First-principles data

crystal  symmetry  case  experiment  theory  electron band mass [m_0]
SnO  Cmc21  at 1 GPa  -  SCAN  0.27
trigonal Cd6SeSTe4  P3  +2.4% uniaxial strain along [1-100]  -  DFT-PBE  0.06
ScIn3O6  Cm  -  -  TPSS  0.25
rhombohedral Li8GeO6  R-3  +0.8% biaxial strain in the (0001) plane  -  DFT-PBEsol  0.64
orthorhombic GeSiO4  Cmmm  -  -  DFT-PBEsol  0.31
trigonal W4S5Se3  P3m1  -1% biaxial strain in the (0001) plane  -  DFT (LDA)  0.56
beta-silicon tetrabromide  -  at 0.5 GPa  -  DFT-r2SCAN  0.67
hexagonal CdS (cadmium sulfide)  P6_3mc  +1% biaxial strain in the (10-10) plane, other dimensions held  unstrained CdS (phase not stated): electron mass 0.21 m_e (weighted average over directions)  DFT (LDA)  0.09
trigonal K2BaS2  P-3m1  -  -  r2SCAN+rVV10  0.36
tetragonal GaSi2VO8  I-4m2  -  -  DFT (LDA)  2.00
18R-zinc sulfide  R3m  -0.5% uniaxial strain along [0001]  unstrained ZnS (hexagonal (C6v)): electron mass 0.28 m_e (single crystal)  DFT-PBEsol  0.17
Sr2InPO6  P4/mmm  -  -  AM05  0.26